DFT results

1. interstitial O in amorphous InGaZnO4 of low density (4.75 g/cm³), at a site where it rests at charge 0 as a peroxide ion, with O bonded to Ga at 1.91 Å, Zn at 2.03 Å, and O bonded to Ga at 1.89 Å, Zn at 2.20 Å: r2SCAN (remark: a learned potential made the glass; not checked against measurements, and a related check on crystals missed; the RPA puts such levels lower in energy; one site in one model) transition level below conduction band (0/-2) 0.87 eV
2. an interstitial O2 molecule in amorphous In-Ga-Zn oxide (In:Ga:Zn = 1:4:1), at a site beside a void where it rests at charge 0 as a triplet O2 molecule, with O bonded to no metal, and O bonded to no metal: HSE06 (relaxed in HSE06) (remark: a learned potential made the glass; not checked against measurements, and a related check on crystals missed; one site in one model) transition level below conduction band (0/-2) 0.84 eV, transition level below conduction band (0/-1) 0.99 eV, transition level below conduction band (-1/-2) 0.68 eV
3. interstitial H in amorphous In-Ga-Zn oxide (In:Ga:Zn = 5:1:3), 168-atom sample no. 3: r2SCAN (remark: a learned potential made the glass; not checked against measurements; the RPA puts such levels lower in energy; the trap may ionise in a larger cell) transition level below conduction band (+1/-1, between each charge's most stable site) -1.13 eV
4. N on O's site in amorphous In-Ga-Zn oxide (In:Ga:Zn = 1:3:2), at an O site originally bonded to Ga at 1.86 Å, Ga at 1.89 Å, In at 2.19 Å: HSE06 (relaxed in HSE06) (remark: a learned potential made the glass; not checked against measurements, and a related check on crystals missed; one site in one model) transition level below conduction band (0/-1) 1.75 eV, transition level above valence band (0/-1) 1.11 eV
5. amorphous indium gallium zinc oxide (In:Ga:Zn = 1:1:2 in atomic ratio) with interstitial oxygen, at a site where it rests at charge 0 as a peroxide ion, with O bonded to Ga at 2.14 Å, Zn at 2.16 Å, In at 2.22 Å, and O bonded to Ga at 1.91 Å, Zn at 2.10 Å, Zn at 2.11 Å: HSE06 (remark: a learned potential made the glass; not checked against measurements, and a related check on crystals missed; a single hole may be bound too weakly; one site in one model) transition level below conduction band (0/-1) 0.48 eV, transition level below conduction band (-1/-2) 1.26 eV, transition level above valence band (0/-1) 1.92 eV, transition level above valence band (-1/-2) 1.14 eV
6. substitutional N at the O site in a-InGaZnO with In:Ga:Zn = 2:1:1, O site originally coordinated by Ga (1.87 Å) and two In (2.05 and 2.14 Å): DD-PBE0 (remark: a learned potential made the glass; not checked against measurements, and a related check on crystals missed; a single hole may be bound too weakly; one site in one model) transition level below conduction band (+1/0) 1.71 eV, transition level below conduction band (0/-1) 0.71 eV, transition level above valence band (+1/0) 1.27 eV, transition level above valence band (0/-1) 2.27 eV
7. single O$_2$ molecule in an interstitial position in amorphous In$_2$O$_3$, at a void-edge site hosting molecular O$_2$ (S = 1) at q = 0, neither O coordinated to a metal: HISS (remark: a learned potential made the glass; not checked against measurements, and a related check on crystals missed; one site in one model) transition level below conduction band (0/-2) 0.53 eV, transition level below conduction band (0/-1) 0.89 eV, transition level below conduction band (-1/-2) 0.18 eV
8. substitutional N at the O site in a-InGaZnO with In:Ga:Zn = 4:1:1, on O site, pre-defect bond distances 2.02 Å to Zn and 2.16/2.16/2.39 Å to In: HSE06 (relaxed in HSE06) (remark: a learned potential made the glass; not checked against measurements, and a related check on crystals missed; the RPA puts such levels lower in energy; one site in one model) transition level below conduction band (+1/-1) 0.72 eV
9. N_O in amorphous In-Ga oxide (In:Ga = 1:2), on a threefold-coordinated O site with Ga neighbors at 1.88, 1.91 and 1.95 Å in the pristine host: HISS (remark: a learned potential made the glass; not checked against measurements, and a related check on crystals missed; a single hole may be bound too weakly; one site in one model) transition level below conduction band (+1/0) 1.83 eV, transition level below conduction band (0/-1) 1.36 eV, transition level above valence band (+1/0) 2.12 eV, transition level above valence band (0/-1) 2.59 eV
10. F on O's site in amorphous In-Ga oxide (In:Ga = 3:1), mean over sites: r2SCAN (remark: a learned potential made the glass; not checked against measurements; some sites trap no further electrons; some of its traps are shallow in r2SCAN, and may ionise in a larger cell) transition level below conduction band (+1/-1) -1.44 eV